Ta5Nb2 [I4/mmm, #139]
functional: LDA
near-Fermi-level density of states (DOS, window half-width ≈ 0.2 eV): 1.396 states/eV per atom